DFT results

Within rev-vdW-DF2, the band of the Si-H stretch of SiH bonded to two Cl and Ge (one mode per cell) at the reacting site after the step SiH2Cl2(g) → SiHCl2* + H* (at the two atoms of one dimer (bare Ge and bare Ge)) on clean Ge(001)-2×1 (2.6 nm² cell) (remark: the product may have lower forms) is found to have a d_avg of the bonds involved in the stretching mode of 1.495 angstrom.

The band of the Si-H stretch of SiH bonded to three Si (4 modes per cell) at the reacting site after the step SiCl4(g) → SiCl3* + Cl* (at two bonded surface atoms (bare Si and bare Si)) on otherwise H-covered Si(110) (1.3 nm² cell) was studied in rev-vdW-DF2 (remark: the product may have lower forms), where its d_avg of the bonds involved in the stretching mode equals 1.500 angstrom.

The band of the O-H stretch of OH bonded to In (2 modes per cell) at the reacting site before the step In-O-H* + HfCl4 → In-O-HfCl3* + HCl (earlier: InMe3 binds at O-H and loses Me as CH4, then H2O replaces the grafted group's Me with OH, releasing CH4 (twice)) on α-cristobalite SiO2(101) surface with 4.9 single silanol groups per nm² (simulation cell of 1.6 nm²) was studied in rev-vdW-DF2, where its d_avg of the bonds involved in the stretching mode equals 0.973 angstrom.

Within r2SCAN+rVV10, the band of the Si-N stretch of NH2 bonded to Si (mixed with the motion of the slab's own bonds; 4 modes per cell) at the reacting site before the step N-H* + HfCl4 → N-HfCl3* + HCl on (0001)-oriented β-Si3N4 with 6.0 NH2 and 6.0 NH surface species per nm² (simulation cell of 1.5 nm²) is found to have a d_avg of the bonds involved in the stretching mode of 1.728 angstrom and a Cartesian harmonic force constant k coupling the two atoms along their bond of 20.2 eV/Å².

The band of the symmetric C-H stretch of CH3 bonded to C (2 modes per cell) at the reacting site before the step O-AlMe(OiPr)* + H2O → O-Al(OH)(OiPr)* + CH4 (earlier: AlMe2(OiPr) monomer binds at O-H and loses Me as CH4) on a-InGaZnO4 with 6.9 surface OH sites per nm² (simulation cell of 1.2 nm²) was studied in r2SCAN+rVV10 (remark: one small patch, and a learned potential made the glass), where its d_avg of the bonds involved in the stretching mode equals 1.094 angstrom and its Cartesian harmonic force constant k coupling the two atoms along their bond equals 29.7 eV/Å².

Within r2SCAN+rVV10, the band of the La-O stretch of O bonded to Hf and three La (the higher in wavenumber of 2 such; one mode per cell) at the reacting site after the step O-H* + O-HfCl3* → (O)2HfCl2* + HCl (earlier: HfCl4 binds at O-H and loses Cl as HCl) on hydroxylated hexagonal La2O3(0001), with 10.0 OH per nm² (1.2 nm² cell) (remark: one of several forms of this termination; the product may have lower forms) is found to have a d_avg of the bonds involved in the stretching mode of 2.539 angstrom and a Cartesian harmonic force constant k coupling the two atoms along their bond of 1.1 eV/Å².

Within PBEsol, the band of the antisymmetric Mo-O stretch of O bonded to Cu and Mo (one mode per cell) at the reacting site after the step MoO2Cl2 → MoO2Cl* + Cl* on clean Cu(111) (simulation cell of 0.9 nm²) (remark: the product may have lower forms) is found to have a d_avg of the bonds involved in the stretching mode of 1.736 angstrom.

Within PBEsol, the band of the antisymmetric Si-C stretch of CH3 bonded to Si (mixed with the Al-O stretch of OH bonded to two Al; rock of CH3 bonded to Si; 2 modes per cell) at the reacting site before the step O-SiMe3* + AlMe3 → O-AlMe2* + SiMe4 (earlier: SiMe3(NMe2) binds at O-H and loses NMe2 as HNMe2) on hydroxylated α-Al2O3(0001), with 15.3 bridging OH per nm² (1.4 nm² cell) is found to have a d_avg of the bonds involved in the stretching mode of 1.886 angstrom.

The band of the O-H stretch of hydrogen-bonded OH bonded to two Hf (one mode per cell) at the reacting site after the step O-H* + SiMe3(NMe2) → O-SiMe3* + HNMe2 on a-HfO2 with 6.7 surface OH sites per nm² (simulation cell of 1.2 nm²) was studied in r2SCAN+rVV10 (remark: one small patch, and a learned potential made the glass; the product may have lower forms), where its d_avg of the bonds involved in the stretching mode equals 0.982 angstrom, its Cartesian harmonic force constant k coupling the two atoms along their bond equals 41.2 eV/Å² and its d(H···O) equals 2.04 angstrom.

Within r2SCAN+rVV10, the band of the symmetric C-H stretch of CH2 bonded to C and Ir (one mode per cell) at the reacting site after the step Pt(MeCp)Me3 → C9H15Pt* + H* (Pt(MeCp)Me3 dissociates at a C-H bond of the ring's methyl) on bare Ir(111) (1.0 nm² cell) (remark: the product may have lower forms) is found to have a d_avg of the bonds involved in the stretching mode of 1.090 angstrom and a Cartesian harmonic force constant k coupling the two atoms along their bond of 31.0 eV/Å².

The band of the Zn-C stretch of CH2 bonded to C and Zn (one mode per cell) at the reacting site after the step ZnEt2 → ZnEt* + Et* on clean Rh(111) (simulation cell of 1.0 nm²) was studied in r2SCAN+rVV10 (remark: the product may have lower forms), where its d_avg of the bonds involved in the stretching mode equals 1.961 angstrom and its Cartesian harmonic force constant k coupling the two atoms along their bond equals 8.9 eV/Å².

The band of the symmetric C-H stretch of CH3 bonded to Al (one mode per cell) at the reacting site after the step AlMe3 → AlMe2* + Me* on bare Mo(110) (1.1 nm² cell) was studied in rev-vdW-DF2 (remark: the product may have lower forms), where its d_avg of the bonds involved in the stretching mode equals 1.103 angstrom.

Within PBEsol, the band of the symmetric C-H stretch of CH3 bonded to Si (3 modes per cell) at the reacting site after the step O-H* + SiMe3(NMe2) → O-SiMe3* + HNMe2 on GaAs(110), with one OH on each top Ga and one H on each top As (1.4 nm² cell) (remark: the product may have lower forms) is found to have a d_avg of the bonds involved in the stretching mode of 1.105 angstrom.

The band of the symmetric Ru-F stretch of F bonded to three Ru (3 modes per cell) at the reacting site after the step WF4* → WF3* + F* (earlier: WF6 dissociates at its bond to F, then the fragment gives F to the face) on clean Ru(0001) (simulation cell of 1.0 nm²) was studied in rev-vdW-DF2 (remark: the product may have lower forms), where its d_avg of the bonds involved in the stretching mode equals 2.250 angstrom.